| formula | case | theory | remark | result |
|---|---|---|---|---|
| α-cristobalite SiO2(101) slab with a single-silanol surface coverage of 4.9 per nm² | ordered monolayer of the silanetriol C11H26O3Si (O-H* + R-Si(OH)3 → O-Si(OH)2R* + H2O, R = undecyl) | r2SCAN+rVV10 on rev-vdW-DF2 geometries | not checked against measurements; the silanes aren't cross-linked; a small difference, which magnifies errors | grafting energy per additional molecule between grafting densities of 2.45 and 4.90 nm⁻² (negative = favourable) -1.5 eV |
| clean monoclinic WO3(001) | ordered monolayer of the alcohol C12H26O (R-OH → RO* + H*, R = dodecyl, H* on a surface anion) | BEEF-vdW on rev-vdW-DF2 geometries | not checked against measurements; a small difference, which magnifies errors; at one density or more, protons moved, so the layer isn't quite the equation's product | grafting energy per additional molecule between grafting densities of 1.84 and 3.69 nm⁻² (negative = favourable) -1.7 eV |
| clean monoclinic HfO2(001) | ordered monolayer of the phosphonic acid C4H11O3P (R-PO(OH)2 → RPO3H* + H*, R = butyl, H* on a surface anion) | optB88-vdW on rev-vdW-DF2 geometries | not checked against measurements; a small difference, which magnifies errors; at one density or more, includes a rearrangement of the surface; at one density or more, protons moved, so the layer isn't quite the equation's product | grafting energy per additional molecule between grafting densities of 2.53 and 3.79 nm⁻² (negative = favourable) -3.3 eV |
| bare W(110) | inhibitor layer of butanethiol (bound by BuSH → C4H9* + S* + ½ H2), 1.48 nm² cell | optB88-vdW//r2SCAN+rVV10 | r2SCAN+rVV10 missed its lab check on layers' densities and losses; the first product reacted further; this form may be reached only by further steps | differential adsorption reaction energy per molecule, 0 → 0.7 molecules/nm² (negative = exothermic) -3.91 eV; differential adsorption reaction energy per molecule, 0.7 → 1.3 molecules/nm² (negative = exothermic) -4.11 eV; differential adsorption reaction energy per molecule, 1.3 → 2 molecules/nm² (negative = exothermic) -4.12 eV; differential adsorption reaction energy per molecule, 2 → 2.7 molecules/nm² (negative = exothermic) -3.44 eV |
| bare Cu(111) surface | inhibitor layer of butyl(dimethylamino)dimethylsilane (bound by SiMe2(nBu)(NMe2) → SiC8H20N* + ½ H2), 1.48 nm² of surface per supercell | r2SCAN+rVV10 | this method missed its lab check on layers' densities and losses | differential adsorption reaction energy per molecule, 0 → 0.7 molecules/nm² (negative = exothermic) -0.70 eV; differential adsorption reaction energy per molecule, 0.7 → 1.3 molecules/nm² (negative = exothermic) -0.72 eV; differential adsorption reaction energy per molecule, 1.3 → 2 molecules/nm² (negative = exothermic) 0.20 eV |
| unmodified TiN (100) surface | ordered monolayer of the phosphonic acid C6H7O3P (R-PO(OH)2 → RPO3* + H2, R = phenyl) | r2SCAN+rVV10 on rev-vdW-DF2 geometries | not checked against measurements; a small difference, which magnifies errors | grafting energy per additional molecule between grafting densities of 3.20 and 3.74 nm⁻² (negative = favourable) -1.2 eV; grafting energy per additional molecule between grafting densities of 3.74 and 4.48 nm⁻² (negative = favourable) -3.2 eV |
| bare anatase TiO2(101) | ordered monolayer of the phosphonic acid C12H27O3P (R-PO(OH)2 → RPO3H* + H*, R = dodecyl, H* on a surface anion) | rev-vdW-DF2 | not checked against measurements; a small difference, which magnifies errors | grafting energy per additional molecule between grafting densities of 2.58 and 3.45 nm⁻² (negative = favourable) -2.8 eV |
| pristine Ru(0001) | ordered monolayer of the thiol C10H5F17S (R-SH → RS* + ½ H2, R = 1H,1H,2H,2H-perfluorodecyl) | optB88-vdW on rev-vdW-DF2 geometries | not checked against measurements; a small difference, which magnifies errors | grafting energy per additional molecule between grafting densities of 2.27 and 2.65 nm⁻² (negative = favourable) -3.7 eV; grafting energy per additional molecule between grafting densities of 2.65 and 3.17 nm⁻² (negative = favourable) -3.1 eV |
| α-Al2O3 (surface orientation (0001), no adsorbates) | ordered monolayer of the phosphonic acid C11H25O4P (R-PO(OH)2 → RPO3H* + H*, R = 11-hydroxyundecyl, H* on a surface anion) | r2SCAN+rVV10 on rev-vdW-DF2 geometries | not checked against measurements; a small difference, which magnifies errors; at one density or more, protons moved, so the layer isn't quite the equation's product; at one density or more, includes a rearrangement of the surface | grafting energy per additional molecule between grafting densities of 2.56 and 3.41 nm⁻² (negative = favourable) -2.4 eV; grafting energy per additional molecule between grafting densities of 3.41 and 5.11 nm⁻² (negative = favourable) -4.6 eV |
| bare Mo(110) surface | inhibitor layer of butyl(dimethylamino)dimethylsilane (bound by SiMe2(nBu)(NMe2) → SiC8H20N* + ½ H2), 1.54 nm² of surface per supercell | r2SCAN+rVV10 | this method missed its lab check on layers' densities and losses; its electronic state is in doubt | differential adsorption reaction energy per molecule, 2 → 2.6 molecules/nm² (negative = exothermic) -0.55 eV |
| unmodified Cu2O (111) surface | ordered monolayer of the carboxylic acid C12H22O2 (R-COOH → RCOO* + H*, R = undec-10-enyl, H* on a surface anion) | optB88-vdW on rev-vdW-DF2 geometries | not checked against measurements; a non-stoichiometric surface may be more stable; a small difference, which magnifies errors; at one density or more, not every molecule is bonded to the surface; at one density or more, protons moved, so the layer isn't quite the equation's product; at one density or more, includes a rearrangement of the surface | grafting energy per additional molecule between grafting densities of 3.23 and 4.84 nm⁻² (negative = favourable) -2.3 eV |